Relaxed structures from a DFT study of the reaction Zr(NMe2)4 → Zr(NMe2)3* + NMe2* (dissociative adsorption) on bare monoclinic HfO2(-111)

They can include metastable forms and reference structures, such as a clean host or a free molecule. Learned potentials proposed many of the starting structures, and made any amorphous part.

A slab (C8H24Hf36N4O72Zr), relaxed in r2SCAN+rVV10 with the first 36 atoms held:
145
Lattice="11.8704 0 0 -4.9449 11.0328 0 0 0 27.5" pbc="T T F"
O 7.925 3.174 6
O 2.319 6.852 6
O -3.286 10.529 6
O 10.59 0.415 6.448
O 4.985 4.093 6.448
O -0.62 7.771 6.448
O 4.385 0.5 6.553
O -1.22 4.177 6.553
O 5.045 7.855 6.553
O 8.164 0.628 6.949
Hf 9.442 2.306 6.904
O 2.559 4.306 6.949
Hf 3.837 5.984 6.904
O -3.046 7.983 6.949
Hf -1.768 9.662 6.904
O 1.771 1.988 7.136
O 8.036 5.665 7.136
O 2.431 9.343 7.136
Hf 3.791 2.556 7.16
Hf -1.815 6.234 7.16
Hf 4.451 9.911 7.16
Hf 6.25 0.095 7.445
Hf 0.579 0.316 7.425
Hf 0.645 3.773 7.445
Hf 6.844 3.994 7.425
Hf 6.91 7.45 7.445
Hf 1.239 7.671 7.425
O 5.826 2.099 7.943
O 0.221 5.776 7.943
O 6.486 9.454 7.943
O -0.571 2.208 8.154
O 5.695 5.886 8.154
O 0.089 9.564 8.154
O 8.513 3.061 8.492
O 2.908 6.738 8.492
O -2.697 10.416 8.492
O 3.74 2.887 9.122
O -1.88 6.58 9.128
O 4.4 10.24 9.133
O 6.634 0.179 9.499
O 1.027 3.843 9.496
O 7.306 7.542 9.504
O 0.231 0.25 9.738
O 6.499 3.946 9.729
O 0.884 7.636 9.731
Hf 5.491 2.023 10.025
Hf -0.136 5.717 10.047
Hf 6.157 9.37 10.039
O 4.21 0.435 10.216
O -1.389 4.098 10.194
O 4.878 7.788 10.188
Hf -0.286 2.23 10.259
Hf 5.986 5.926 10.269
Hf 0.37 9.608 10.313
O 9.636 1.661 10.548
Hf 8.543 3.537 10.493
Hf 2.931 7.221 10.481
Hf -2.671 10.876 10.504
O 4.05 5.356 10.573
O -1.569 9.037 10.597
Hf 8.375 0.078 10.732
Hf 2.767 3.77 10.711
Hf -2.815 7.423 10.779
O 1.774 1.822 11.048
O 2.424 9.195 11.047
O 8.023 5.516 11.068
O 1.638 5.618 11.222
O 7.218 1.911 11.274
O -3.988 9.271 11.327
O 4.533 2.91 11.619
O -1.125 6.541 11.627
O 5.172 10.232 11.651
O -0.295 2.637 12.267
O 6.014 6.431 12.278
O 0.421 10.111 12.327
O 8.831 3.535 12.594
O 3.232 7.268 12.617
O -2.367 10.902 12.685
O 2.411 3.725 12.771
O 3.078 11.028 12.834
O -3.144 7.369 12.901
Hf 1.381 1.796 13.303
Hf 7.613 1.995 13.319
Hf 7.68 5.459 13.336
Hf 1.987 5.691 13.285
Hf 2.052 9.114 13.276
O 0.842 7.468 13.378
Hf -3.602 9.35 13.392
O 0.214 0.112 13.641
Hf 4.475 3.304 13.564
O 6.5 3.793 13.605
O 0.06 5.081 13.602
Hf 5.113 10.576 13.617
Hf -1.118 6.833 13.716
Hf -1.211 3.456 13.841
O 5.721 1.475 13.898
Hf 5.077 7.157 13.865
O 6.353 8.838 13.88
Hf -0.604 10.979 13.934
O 9.46 1.582 14.237
O 3.265 1.811 14.18
O 3.889 5.285 14.184
O 9.504 5.272 14.316
O 3.901 9.044 14.33
O -1.732 8.952 14.405
O 0.339 2.631 14.756
O 6.59 6.271 14.772
O 0.898 9.743 14.858
H 1.39 5.38 15.619
H 1.839 7.145 15.573
N -0.237 6.738 15.87
C 1.174 6.398 16.02
H -3.334 7.648 16.002
H -3.124 10.825 16.003
N 3.914 0.087 16.165
H 2.301 1.468 16.3
Zr -0.435 8.968 16.422
C 2.541 0.426 16.535
H 4.613 2.059 16.54
H -0.721 4.763 16.482
H 5.857 0.793 16.599
H -2.032 5.938 16.685
H 2.466 10.09 16.748
C 4.818 1.017 16.841
C -0.958 5.805 16.755
C -3.431 8.074 17.003
H 7.666 8.863 16.961
H 1.471 6.332 17.073
N -2.174 8.576 17.506
H 2.366 0.267 17.605
H 8.03 7.273 17.637
C 2.37 9.584 17.709
H -0.654 5.936 17.801
H 3.153 8.811 17.758
H 4.699 0.966 17.932
N 1.051 9.001 17.853
H 2.581 10.306 18.512
C -2.33 9.016 18.88
H -3.19 9.694 18.993
C 0.96 8.257 19.095
H 1.754 7.497 19.164
H 0.001 7.743 19.18
H -1.444 9.552 19.231
H -2.503 8.17 19.563
H 1.07 8.913 19.972

A slab (C8H24Hf36N4O72Zr), relaxed in r2SCAN+rVV10 with the first 36 atoms held:
145
Lattice="11.8704 0 0 -4.9449 11.0328 0 0 0 27.5" pbc="T T F"
O 7.925 3.174 6
O 2.319 6.852 6
O -3.286 10.529 6
O 10.59 0.415 6.448
O 4.985 4.093 6.448
O -0.62 7.771 6.448
O 4.385 0.5 6.553
O -1.22 4.177 6.553
O 5.045 7.855 6.553
O 8.164 0.628 6.949
Hf 9.442 2.306 6.904
O 2.559 4.306 6.949
Hf 3.837 5.984 6.904
O -3.046 7.983 6.949
Hf -1.768 9.662 6.904
O 1.771 1.988 7.136
O 8.036 5.665 7.136
O 2.431 9.343 7.136
Hf 3.791 2.556 7.16
Hf -1.815 6.234 7.16
Hf 4.451 9.911 7.16
Hf 6.25 0.095 7.445
Hf 0.579 0.316 7.425
Hf 0.645 3.773 7.445
Hf 6.844 3.994 7.425
Hf 6.91 7.45 7.445
Hf 1.239 7.671 7.425
O 5.826 2.099 7.943
O 0.221 5.776 7.943
O 6.486 9.454 7.943
O -0.571 2.208 8.154
O 5.695 5.886 8.154
O 0.089 9.564 8.154
O 8.513 3.061 8.492
O 2.908 6.738 8.492
O -2.697 10.416 8.492
O 3.736 2.884 9.126
O -1.879 6.572 9.135
O 4.4 10.238 9.131
O 6.634 0.176 9.499
O 1.026 3.853 9.497
O 7.306 7.536 9.505
O 0.228 0.252 9.737
O 6.495 3.945 9.73
O 0.888 7.631 9.733
Hf 5.487 2.023 10.027
Hf 6.158 9.369 10.034
Hf -0.14 5.718 10.055
O 4.218 0.432 10.232
O -1.393 4.103 10.202
O 4.877 7.786 10.194
Hf -0.286 2.233 10.259
Hf 5.984 5.924 10.268
Hf 0.369 9.601 10.313
Hf 8.54 3.534 10.494
Hf 2.932 7.214 10.481
Hf -2.67 10.881 10.501
O 9.639 1.662 10.555
O 4.04 5.353 10.567
O -1.577 9.035 10.572
Hf 8.375 0.076 10.732
Hf 2.762 3.765 10.721
Hf -2.804 7.417 10.785
O 1.767 1.83 11.037
O 2.432 9.191 11.047
O 8.02 5.512 11.068
O 7.213 1.908 11.271
O 1.62 5.613 11.257
O -3.983 9.266 11.311
O 4.523 2.906 11.626
O 5.181 10.235 11.643
O -1.083 6.575 11.658
O -0.279 2.676 12.264
O 5.992 6.409 12.281
O 0.391 10.002 12.334
O 8.815 3.525 12.594
O 3.19 7.255 12.608
O -2.375 10.932 12.66
O 2.414 3.704 12.792
O 3.077 11.026 12.826
O -3.165 7.348 12.896
Hf 1.391 1.794 13.311
Hf 7.601 1.986 13.318
Hf 7.669 5.446 13.332
Hf 1.981 5.684 13.311
Hf 2.074 9.095 13.284
Hf -3.595 9.354 13.356
O 0.217 0.111 13.622
Hf 4.461 3.272 13.58
O 6.485 3.785 13.627
Hf 5.127 10.575 13.606
O 0.07 5.108 13.73
O 0.896 7.45 13.743
Hf -1.21 3.451 13.841
Hf -1.157 6.868 13.778
O 5.69 1.473 13.852
Hf 5.077 7.149 13.871
O 6.371 8.832 13.886
Hf -0.612 10.93 13.946
O 9.457 1.58 14.233
O 3.858 5.289 14.215
O 3.252 1.781 14.255
O 9.497 5.254 14.3
O -1.72 8.958 14.282
O 3.933 9.025 14.272
O 0.324 2.602 14.76
O 6.588 6.269 14.774
O 1.011 9.918 14.818
N -0.85 6.932 16.076
H 2.094 0.888 16.169
H 0.958 5.834 16.24
H -2.987 10.145 16.185
N -0.999 10.873 16.173
H 2.78 10.556 16.319
H -0.499 4.85 16.361
H 9.165 5.957 16.436
H -2.806 7.711 16.393
Zr 0.098 8.919 16.494
H 5.77 0.805 16.627
H 4.357 1.874 16.636
C -0.065 5.824 16.624
C -2.405 10.997 16.558
C -2.18 6.874 16.717
H 4.057 9.419 16.77
C 4.711 0.865 16.891
C 3.059 9.79 17.044
N 2.084 8.72 17.062
H 3.371 7.065 17.362
H -2.522 11.015 17.645
H -0.025 5.876 17.72
H -2.086 6.902 17.805
C 2.572 7.625 17.876
H 4.614 0.737 17.976
H 3.155 10.266 18.035
H 1.777 6.923 18.126
H -2.514 8.901 18.358
N -0.402 9.055 18.544
H 2.997 7.979 18.827
C -1.742 9.069 19.106
H 1.529 9.5 19.261
C 0.508 9.411 19.618
H -1.964 10.03 19.598
H -1.856 8.292 19.879
H 0.227 10.372 20.078
H 0.487 8.664 20.426

A slab (C8H24Hf36N4O72Zr), relaxed in r2SCAN+rVV10 with the first 36 atoms held:
145
Lattice="11.8704 0 0 -4.9449 11.0328 0 0 0 27.5" pbc="T T F"
O 7.925 3.174 6
O 2.319 6.852 6
O -3.286 10.529 6
O 10.59 0.415 6.448
O 4.985 4.093 6.448
O -0.62 7.771 6.448
O 4.385 0.5 6.553
O -1.22 4.177 6.553
O 5.045 7.855 6.553
O 8.164 0.628 6.949
Hf 9.442 2.306 6.904
O 2.559 4.306 6.949
Hf 3.837 5.984 6.904
O -3.046 7.983 6.949
Hf -1.768 9.662 6.904
O 1.771 1.988 7.136
O 8.036 5.665 7.136
O 2.431 9.343 7.136
Hf 3.791 2.556 7.16
Hf -1.815 6.234 7.16
Hf 4.451 9.911 7.16
Hf 6.25 0.095 7.445
Hf 0.579 0.316 7.425
Hf 0.645 3.773 7.445
Hf 6.844 3.994 7.425
Hf 6.91 7.45 7.445
Hf 1.239 7.671 7.425
O 5.826 2.099 7.943
O 0.221 5.776 7.943
O 6.486 9.454 7.943
O -0.571 2.208 8.154
O 5.695 5.886 8.154
O 0.089 9.564 8.154
O 8.513 3.061 8.492
O 2.908 6.738 8.492
O -2.697 10.416 8.492
O 3.733 2.882 9.126
O -1.881 6.568 9.136
O 4.401 10.234 9.13
O 6.632 0.174 9.498
O 1.026 3.854 9.499
O 7.306 7.536 9.506
O 0.23 0.25 9.737
O 6.493 3.946 9.73
O 0.889 7.629 9.733
Hf 5.486 2.023 10.026
Hf 6.16 9.368 10.034
Hf -0.139 5.716 10.054
O 4.219 0.43 10.238
O -1.392 4.102 10.206
O 4.876 7.786 10.198
Hf -0.286 2.232 10.261
Hf 5.982 5.924 10.271
Hf 0.37 9.598 10.314
O 9.638 1.661 10.548
Hf 8.538 3.532 10.493
Hf 2.931 7.214 10.481
Hf -2.669 10.879 10.502
O 4.036 5.355 10.567
O -1.579 9.032 10.564
Hf 8.375 0.075 10.727
Hf 2.76 3.766 10.724
Hf -2.803 7.416 10.786
O 1.768 1.829 11.038
O 2.436 9.191 11.045
O 8.017 5.512 11.071
O 7.212 1.907 11.266
O 1.616 5.616 11.266
O -3.981 9.264 11.316
O 4.52 2.91 11.621
O 5.187 10.239 11.639
O -1.079 6.578 11.656
O -0.284 2.66 12.269
O 5.982 6.404 12.285
O 0.386 9.974 12.336
O 8.813 3.515 12.587
O 3.168 7.259 12.62
O -2.372 10.928 12.661
O 2.407 3.7 12.794
O 3.081 11.026 12.817
O -3.165 7.342 12.9
Hf 1.394 1.792 13.314
Hf 7.601 1.982 13.315
Hf 7.658 5.438 13.33
Hf 1.98 5.685 13.32
Hf 2.081 9.101 13.292
Hf -3.585 9.349 13.358
O 0.227 0.106 13.63
Hf 4.459 3.268 13.575
O 6.485 3.781 13.631
Hf 5.136 10.579 13.6
O 0.063 5.104 13.723
O 5.685 1.476 13.824
Hf -1.214 3.438 13.846
Hf -1.173 6.843 13.778
Hf 5.076 7.152 13.883
O 0.904 7.453 13.868
O 6.379 8.828 13.879
Hf -0.603 10.929 13.951
O 9.459 1.577 14.235
O 3.863 5.273 14.192
O 3.256 1.776 14.266
O 9.481 5.231 14.295
O -1.682 8.942 14.265
O 3.946 9.042 14.269
O 0.327 2.602 14.763
O 6.586 6.267 14.778
O 1.05 9.982 14.797
H 2.124 0.828 16.079
N -0.976 6.898 16.056
H 0.632 5.521 16.208
H -2.988 10.09 16.177
N -0.984 10.792 16.191
H 3.919 7.33 16.319
H -2.809 7.935 16.349
H 8.922 6.181 16.395
H 2.457 6.33 16.422
Zr 0.164 8.777 16.353
C -2.404 10.95 16.524
H 5.74 0.832 16.566
H -0.945 4.848 16.589
H 3.806 9.687 16.621
H 4.264 1.799 16.706
C -0.32 5.749 16.684
C -2.308 7.022 16.679
N 2.157 8.383 16.787
C 4.702 0.811 16.901
C 2.955 7.198 16.856
C 2.91 9.533 17.24
H 2.31 10.445 17.177
H 2.381 0 17.602
H -0.152 5.925 17.755
H -2.221 7.049 17.769
H 3.242 6.928 17.887
H 4.687 0.643 17.985
H 3.235 9.428 18.285
N -0.194 8.787 18.433
H -2.259 9.239 18.358
H 1.688 8.102 19.085
C -1.438 9.178 19.068
C 0.764 8.507 19.487
H -1.362 10.149 19.584
H -1.731 8.442 19.833
H 1.007 9.408 20.075
H 0.353 7.775 20.199

A slab (C8H24Hf36N4O72Zr), relaxed in r2SCAN+rVV10 with the first 36 atoms held:
145
Lattice="11.8704 0 0 -4.9449 11.0328 0 0 0 27.5" pbc="T T F"
O 7.924 3.174 6
O 2.319 6.852 6
O -3.286 10.529 6
O 10.59 0.416 6.448
O 4.985 4.093 6.448
O -0.62 7.771 6.448
O 4.385 0.5 6.553
O -1.22 4.177 6.553
O 5.045 7.855 6.553
O 8.164 0.628 6.949
Hf 9.442 2.306 6.904
O 2.559 4.306 6.949
Hf 3.837 5.984 6.904
O -3.046 7.983 6.949
Hf -1.768 9.662 6.904
O 1.771 1.988 7.136
O 8.036 5.665 7.136
O 2.431 9.343 7.136
Hf 3.79 2.556 7.16
Hf -1.815 6.234 7.16
Hf 4.451 9.911 7.16
Hf 6.25 0.095 7.445
Hf 0.579 0.316 7.425
Hf 0.645 3.773 7.445
Hf 6.844 3.994 7.425
Hf 6.91 7.45 7.445
Hf 1.239 7.671 7.425
O 5.826 2.098 7.943
O 0.221 5.776 7.943
O 6.486 9.454 7.943
O -0.571 2.208 8.154
O 5.695 5.886 8.154
O 0.09 9.564 8.154
O 8.513 3.06 8.492
O 2.908 6.738 8.492
O -2.697 10.416 8.492
O 3.74 2.887 9.123
O -1.88 6.58 9.129
O 4.4 10.24 9.134
O 6.635 0.178 9.499
O 1.027 3.843 9.496
O 7.306 7.542 9.503
O 0.231 0.25 9.738
O 6.499 3.946 9.729
O 0.885 7.637 9.731
Hf 5.491 2.023 10.025
Hf -0.137 5.717 10.048
Hf 6.157 9.37 10.04
O 4.21 0.435 10.216
O -1.389 4.098 10.194
O 4.878 7.788 10.189
Hf -0.285 2.23 10.259
Hf 5.987 5.926 10.27
Hf 0.37 9.608 10.313
O 9.636 1.661 10.549
Hf 8.543 3.537 10.493
Hf 2.932 7.221 10.481
Hf -2.67 10.876 10.504
O 4.05 5.356 10.573
O -1.569 9.037 10.596
Hf 8.376 0.078 10.733
Hf 2.767 3.771 10.711
Hf -2.814 7.423 10.779
O 1.774 1.823 11.047
O 2.424 9.194 11.047
O 8.023 5.516 11.068
O 1.638 5.618 11.223
O 7.218 1.911 11.274
O -3.988 9.271 11.327
O 4.533 2.91 11.619
O -1.125 6.541 11.628
O 5.173 10.232 11.652
O -0.296 2.637 12.267
O 6.013 6.429 12.279
O 0.42 10.109 12.328
O 8.83 3.535 12.594
O 3.231 7.268 12.617
O -2.368 10.903 12.683
O 2.411 3.724 12.771
O 3.078 11.027 12.834
O -3.144 7.368 12.902
Hf 1.38 1.796 13.303
Hf 7.613 1.994 13.319
Hf 7.68 5.458 13.336
Hf 1.987 5.691 13.285
Hf 2.053 9.112 13.275
O 0.841 7.468 13.377
Hf -3.602 9.35 13.39
O 0.215 0.112 13.644
Hf 4.475 3.303 13.564
O 6.5 3.792 13.606
O 0.06 5.081 13.603
Hf 5.113 10.575 13.618
Hf -1.119 6.836 13.718
Hf -1.212 3.456 13.841
O 5.72 1.472 13.895
Hf 5.078 7.156 13.867
O 6.352 8.837 13.877
Hf -0.606 10.977 13.935
O 9.46 1.583 14.238
O 3.264 1.81 14.181
O 3.889 5.285 14.185
O 9.504 5.273 14.317
O 3.9 9.044 14.33
O -1.736 8.955 14.406
O 0.339 2.632 14.756
O 6.591 6.27 14.772
O 0.895 9.739 14.858
H 1.384 5.382 15.617
H 1.838 7.145 15.576
N -0.24 6.744 15.87
C 1.17 6.399 16.021
H -3.364 7.675 16.024
H -3.115 10.839 16.021
N 3.925 0.094 16.168
H 2.319 1.482 16.309
Zr -0.428 8.975 16.429
C 2.555 0.44 16.546
H 4.636 2.064 16.529
H -0.728 4.774 16.494
H 5.874 0.793 16.588
H -2.039 5.951 16.679
H 2.468 10.086 16.737
C 4.837 1.023 16.835
C -0.966 5.818 16.757
C -3.437 8.092 17.031
H 7.661 8.883 17.012
H 1.467 6.331 17.074
N -2.169 8.589 17.512
H 2.387 0.286 17.617
H 8.036 7.287 17.669
C 2.378 9.59 17.704
H -0.669 5.958 17.804
H 3.165 8.821 17.759
H 4.723 0.979 17.926
N 1.061 9.001 17.857
H 2.587 10.321 18.499
C -2.3 9.033 18.886
H -3.155 9.716 19.01
C 0.98 8.264 19.104
H 1.778 7.509 19.173
H 0.024 7.746 19.198
H -1.406 9.567 19.22
H -2.465 8.19 19.575
H 1.092 8.926 19.977

A slab (C8H24Hf36N4O72Zr), relaxed in r2SCAN+rVV10 with the first 36 atoms held:
145
Lattice="11.8704 0 0 -4.9449 11.0328 0 0 0 27.5" pbc="T T F"
O 7.925 3.174 6
O 2.319 6.852 6
O -3.286 10.529 6
O 10.59 0.415 6.448
O 4.985 4.093 6.448
O -0.62 7.771 6.448
O 4.385 0.5 6.553
O -1.22 4.177 6.553
O 5.045 7.855 6.553
O 8.164 0.628 6.949
Hf 9.442 2.306 6.904
O 2.559 4.306 6.949
Hf 3.837 5.984 6.904
O -3.046 7.983 6.949
Hf -1.768 9.662 6.904
O 1.771 1.988 7.136
O 8.036 5.665 7.136
O 2.431 9.343 7.136
Hf 3.791 2.556 7.16
Hf -1.815 6.234 7.16
Hf 4.451 9.911 7.16
Hf 6.25 0.095 7.445
Hf 0.579 0.316 7.425
Hf 0.645 3.773 7.445
Hf 6.844 3.994 7.425
Hf 6.91 7.45 7.445
Hf 1.239 7.671 7.425
O 5.826 2.099 7.943
O 0.221 5.776 7.943
O 6.486 9.454 7.943
O -0.571 2.208 8.154
O 5.695 5.886 8.154
O 0.089 9.564 8.154
O 8.513 3.061 8.492
O 2.908 6.738 8.492
O -2.697 10.416 8.492
O 3.736 2.874 9.13
O -1.877 6.577 9.134
O 4.392 10.245 9.133
O 6.637 0.171 9.505
O 1.03 3.849 9.496
O 7.303 7.535 9.512
O 0.237 0.256 9.736
O 6.494 3.939 9.737
O 0.894 7.635 9.731
Hf 5.502 2.012 10.027
Hf -0.136 5.713 10.048
Hf 6.121 9.391 10.081
O 4.218 0.433 10.25
O -1.393 4.113 10.197
O 4.867 7.772 10.194
Hf -0.283 2.23 10.258
Hf 5.985 5.927 10.259
Hf 0.378 9.611 10.303
Hf 8.539 3.534 10.485
Hf 2.929 7.2 10.467
Hf -2.671 10.876 10.493
O 9.644 1.681 10.553
O 4.031 5.347 10.56
O -1.575 9.037 10.559
Hf 2.762 3.759 10.723
Hf 8.446 0.057 10.794
Hf -2.809 7.426 10.771
O 1.772 1.826 11.055
O 8.019 5.524 11.06
O 2.435 9.19 11.057
O 7.221 1.888 11.284
O 1.604 5.605 11.267
O -3.973 9.269 11.319
O 4.521 2.901 11.634
O -1.071 6.589 11.652
O 5.163 10.215 11.661
O -0.28 2.686 12.256
O 5.971 6.381 12.276
O 0.386 9.978 12.343
O 8.785 3.549 12.567
O 3.12 7.237 12.593
O -2.343 10.915 12.669
O 2.417 3.72 12.804
O -3.158 7.345 12.902
O 3.083 11.015 12.921
Hf 2.15 9.093 13.223
Hf 1.369 1.793 13.309
Hf 7.597 1.999 13.316
Hf 7.643 5.434 13.31
Hf 1.97 5.685 13.333
Hf -3.622 9.355 13.348
O 0.242 0.108 13.584
Hf 4.446 3.289 13.58
O 6.468 3.785 13.641
O 0.053 5.124 13.692
Hf -1.201 6.79 13.746
O 5.673 1.488 13.848
Hf -1.239 3.438 13.825
Hf 5.081 7.143 13.874
O 6.39 8.802 13.868
Hf -0.613 10.998 13.877
O 0.914 7.492 14.028
Hf 5.132 10.593 13.977
O 9.439 1.698 14.231
O 3.843 5.297 14.226
O 3.24 1.787 14.266
O 9.464 5.222 14.292
O -1.624 8.914 14.307
O 3.905 8.905 14.292
O 0.317 2.626 14.748
O 6.588 6.26 14.772
O 1.125 9.977 14.794
Zr 0.012 8.797 15.923
N -0.985 6.83 16.045
H -3.05 10.112 15.991
N 5.367 10.617 16.042
N -1.028 10.748 16.136
H 0.767 5.665 16.254
H -2.886 7.759 16.257
H 5.26 8.523 16.32
H 2.104 0.803 16.351
H 10.344 1.659 16.368
H -0.735 4.758 16.454
C -2.433 10.835 16.536
C -0.249 5.726 16.65
H 8.985 6.033 16.56
H 5.736 0.658 16.65
C -2.297 6.947 16.695
H 4.303 1.706 16.752
C 5.646 9.422 16.806
C 4.682 0.69 16.926
C 10.565 0.733 16.889
H 2.717 9.591 16.887
H 6.727 9.262 16.97
H -0.255 0.785 17.217
H -2.562 10.612 17.604
H -0.179 5.84 17.738
N 0.978 8.719 17.729
H 9.946 0.686 17.801
H -2.207 7.134 17.774
H 5.183 9.472 17.803
C 2.321 9.268 17.853
H 4.599 0.478 17.999
H 3.01 8.516 18.259
H 2.34 10.132 18.535
H -0.553 7.914 18.927
C 0.472 8.284 19.011
H 1.084 7.476 19.437
H 0.47 9.108 19.739

A slab (C8H24Hf36N4O72Zr), relaxed in r2SCAN+rVV10 with the first 36 atoms held:
145
Lattice="11.8704 0 0 -4.9449 11.0328 0 0 0 27.5" pbc="T T F"
O 7.924 3.174 6
O 2.319 6.852 6
O -3.286 10.529 6
O 10.59 0.416 6.448
O 4.985 4.093 6.448
O -0.62 7.771 6.448
O 4.385 0.5 6.553
O -1.22 4.177 6.553
O 5.045 7.855 6.553
O 8.164 0.628 6.949
Hf 9.442 2.306 6.904
O 2.559 4.306 6.949
Hf 3.837 5.984 6.904
O -3.046 7.983 6.949
Hf -1.768 9.662 6.904
O 1.771 1.988 7.136
O 8.036 5.665 7.136
O 2.431 9.343 7.136
Hf 3.79 2.556 7.16
Hf -1.815 6.234 7.16
Hf 4.451 9.911 7.16
Hf 6.25 0.095 7.445
Hf 0.579 0.316 7.425
Hf 0.645 3.773 7.445
Hf 6.844 3.994 7.425
Hf 6.91 7.45 7.445
Hf 1.239 7.671 7.425
O 5.826 2.098 7.943
O 0.221 5.776 7.943
O 6.486 9.454 7.943
O -0.571 2.208 8.154
O 5.695 5.886 8.154
O 0.09 9.564 8.154
O 8.513 3.06 8.492
O 2.908 6.738 8.492
O -2.697 10.416 8.492
O 3.736 2.873 9.13
O -1.877 6.576 9.134
O 4.392 10.244 9.134
O 6.637 0.171 9.506
O 1.03 3.849 9.496
O 7.303 7.535 9.512
O 0.236 0.256 9.737
O 6.494 3.938 9.738
O 0.894 7.634 9.732
Hf 5.503 2.011 10.028
Hf -0.136 5.713 10.048
Hf 6.121 9.391 10.081
O -1.393 4.112 10.198
O 4.867 7.772 10.195
O 4.218 0.433 10.25
Hf -0.284 2.229 10.258
Hf 5.985 5.926 10.259
Hf 0.377 9.611 10.302
Hf 8.539 3.534 10.485
Hf 2.929 7.199 10.467
Hf -2.671 10.876 10.493
O 9.644 1.681 10.552
O 4.03 5.347 10.558
O -1.575 9.037 10.557
Hf 2.762 3.759 10.723
Hf 8.445 0.057 10.794
Hf -2.81 7.426 10.771
O 1.772 1.825 11.055
O 8.019 5.524 11.059
O 2.435 9.189 11.057
O 7.221 1.888 11.285
O 1.604 5.605 11.267
O -3.973 9.269 11.32
O 4.522 2.901 11.634
O -1.071 6.589 11.652
O 5.164 10.216 11.662
O -0.281 2.682 12.257
O 5.97 6.376 12.277
O 0.385 9.978 12.343
O 8.785 3.548 12.568
O 3.121 7.236 12.593
O -2.344 10.914 12.668
O 2.416 3.719 12.803
O -3.159 7.344 12.902
O 3.083 11.016 12.921
Hf 2.148 9.091 13.221
Hf 1.368 1.793 13.31
Hf 7.598 1.998 13.318
Hf 7.644 5.433 13.31
Hf 1.97 5.683 13.332
Hf -3.622 9.354 13.348
O 0.243 0.106 13.592
Hf 4.446 3.289 13.581
O 6.469 3.783 13.644
O 0.052 5.124 13.691
Hf -1.201 6.791 13.745
O 5.673 1.486 13.847
Hf -1.24 3.438 13.825
Hf 5.082 7.142 13.875
O 6.388 8.799 13.862
Hf -0.613 10.997 13.876
O 0.914 7.492 14.025
Hf 5.129 10.591 13.973
O 9.439 1.699 14.236
O 3.842 5.295 14.227
O 3.24 1.786 14.266
O 9.465 5.223 14.292
O -1.626 8.913 14.307
O 3.903 8.905 14.288
O 0.318 2.629 14.748
O 6.588 6.259 14.773
O 1.124 9.976 14.794
Zr 0.012 8.799 15.927
N -0.98 6.83 16.044
H -3.049 10.103 15.995
N 5.363 10.592 16.039
N -1.03 10.747 16.137
H -2.903 7.719 16.229
H 2.098 0.797 16.345
H 0.783 5.684 16.259
H 5.122 8.516 16.343
H 10.439 1.631 16.356
H -0.71 4.759 16.446
C -2.435 10.831 16.536
H 5.731 0.665 16.65
C -0.236 5.732 16.649
H 9.011 6.004 16.586
H 4.293 1.707 16.749
C -2.294 6.937 16.692
C 5.616 9.383 16.79
C 4.676 0.693 16.926
C 10.62 0.698 16.88
H 6.691 9.14 16.867
H 2.702 9.632 16.897
H -0.195 0.704 17.199
H -2.565 10.614 17.605
H -0.174 5.841 17.739
N 0.976 8.728 17.734
H 10.009 0.683 17.798
H -2.209 7.16 17.765
H 5.239 9.47 17.82
C 2.31 9.299 17.862
H 4.593 0.483 17.999
H 3.01 8.555 18.265
H 2.314 10.159 18.548
H -0.542 7.893 18.928
C 0.477 8.279 19.014
H 1.102 7.479 19.436
H 0.463 9.099 19.746
